compound & symmetry & theory & remark & energy of formation [eV/atom] & measured \\
\hline
B1 Lu1 Ru3 & Pm-3m & HSE06 & - & -0.43 & - \\
AuNiSb2 & P-3m1 & SevenNet-0 (machine-learned potential) & - & -0.18 & - \\
Co1 Mn1 Ni2 Te8 & C2/m & BEEF-vdW & not the ground state & -0.18 & - \\
Ti2RhAl3 & P3m1 & LDA & doubtful: it includes the strain energy of another functional's geometry & -0.31 & - \\
Nb1 Rb3 Se3 Te1 & R3m & LDA & - & -1.00 & - \\
stannite-type Cu2CdSiTe4 & - & MACE-MPA-0+D3(BJ) (machine-learned potential) & - & -0.10 & - \\
Hf1 O3 Zn1 & Amm2 & MACE-MPA-0 (machine-learned potential) & - & -2.53 & - \\
C1 Hf1 V1 & Pmn21 & r2SCAN & - & -0.57 & - \\
Ag1 Mo3 & Immm & MACE-MPA-0 (machine-learned potential) & - & 0.45 & - \\
La6BiO12 & R-3 & HSE06 & - & -2.92 & - \\
Pb2SSe & I41/amd & PET-MAD-S 1.6 (machine-learned potential) & - & -0.69 & - \\
Au3 Cd1 Y4 & P4/mmm & vdW-DF3-opt1 & - & -0.78 & - \\
carborundum (SiC) & P3m1 & LDA & - & -0.27 & SiC (phase not stated): formation enthalpy -67 kJ/mol (298 K) \\
Rb2CN2 & C2/m & PBEsol & - & -0.48 & - \\
B1 Pt2 & Pnnm & PET-MAD-S 1.6 (machine-learned potential) & - & -0.27 & - \\
BaScO2F & P4/mmm & LDA & doubtful: it includes the strain energy of another functional's geometry & -3.73 & - \\
Ca2 In1 Mo1 N1 & P4/mmm & PET-OMat-S (machine-learned potential) & - & -0.38 & - \\
Al4 B1 P5 & R3m & TM & doubtful: it includes the strain energy of another functional's geometry & -0.33 & - \\
In2 P1 Sb1 & P-4m2 & LDA & - & -0.10 & - \\
Cd2 Hg1 Pb1 S1 Te3 & Pm & PBEsol & - & -0.28 & - \\
Ge1 O8 Sn3 & Pmmm & LDA & doubtful: it includes the strain energy of another functional's geometry & -1.84 & - \\
Ta2NbMoC3 & R3m & vdW-DF-cx & - & -0.45 & - \\
In3Sn & Pm-3m & r2SCAN & - & 0.06 & - \\
Ga2 H2 Sr1 & P-3m1 & PBEsol & - & -0.47 & - \\